First-principles data

According to DFT (r2SCAN), intermetallic WPt$_{3}$ [I4/mmm, #139] has a volume of 15 Å³/atom.
According to hybrid DFT (HSE06), Cs$_{2}$Pd(NO$_{2}$)$_{2}$Cl$_{2}$ [P-1, #2] has a theoretical band gap of 4.0 eV.
At the DFT (r2SCAN) level, intermetallic Ta$_{2}$W$_{3}$Mo$_{2}$ [C2/m, #12] shows a permittivity at 633 nm (ε1) of -1.5 and a permittivity at 633 nm (ε2) of 25.
At the DFT (r2SCAN) level, BaSrHf2O6 [I-42m] shows a mean Bader charge (Ba) of 1.56 e, a mean Bader charge (Sr) of 1.63 e, a mean Bader charge (Hf) of 2.68 e and a mean Bader charge (O) of -1.43 e.